Calculated properties

non-crystalline SiO2 carrying 4.1 OH per nm² of surface, C atom (in C12H33HfN4; bonded to 3 H and C; C-C 1.53 Å; one of 3 alike) of reacted Hf(NEtMe)4 (turned into C12H33HfN4 (with H from the slab, on O)), coverage 0.69 per nm² / r²SCAN+rVV10 (remark: one small patch, and a learned potential made the glass; the surface is metastable, as it has a lower form; other products may be lower) / d_C-H 1.09 Å / perpendicular height above the outermost heavy atom of the adsorbate-free substrate 3.1 Å